Crystal & Space group & Case & Functional & Remark & Result \\
\hline
monoclinic HfO2 & P21/c & As on O's site, on the O site with 4 Hf neighbours at a mean 2.20 Å, net spin 0 μB at charge +5 and 1 μB at charge +4, in a metastable form at charge +5 & DD-r2SCAN & it has rearranged away from the named sites; one charge is never the lowest (negative U); an unsure charge correction; such barriers missed their lab check, and real ones can be far lower & Marcus barrier for electron capture in charge state +5 0.61 eV \\
AlN & - & Hg incorporated on the Al sublattice, net spin 2 μB at charge +1 and 1 μB at charge 0 & DD-r2SCAN & such barriers missed their lab check, and real ones can be far lower & Marcus activation energy for hole capture by the defect in charge state 0 0.09 eV \\
Si & - & Y interstitial, net spin 1 μB at charge +2 and 2 μB at charge +1 & DD-r2SCAN & the spin is unsure; such barriers missed their lab check, and real ones can be far lower & Marcus barrier for electron capture in charge state +2 1.04 eV; Marcus activation energy for hole capture by the defect in charge state +1 0.92 eV \\
alpha-Al₂O₃ & R3̄c & Hf incorporated on the Al sublattice, net spin 0 μB at charge -1 and 1 μB at charge -2 & r2SCAN & one charge would lose its carrier to a band; from an extrapolated curve; such barriers missed their lab check, and real ones can be far lower & Marcus barrier for electron capture in charge state -1 0.34 eV \\